Computed values

- Al<sub>2</sub>SbAs (space group P-4m2, No. 115): r2SCAN+rVV10 shifted to the HSE06 gap refractive index at 589 nm (E ⊥ c) 3.36, n (E ∥ c, λ = 589 nm) 3.39
- KZrHP<sub>2</sub>O<sub>8</sub> (space group P2/c, No. 13): r2SCAN shifted to the HSE06 gap index of refraction at 589 nm for light polarized 44° from the c-axis 1.60, index of refraction at 20° to the a-axis for a wavelength of 589 nm 1.61, RI at 589 nm (along b) 1.63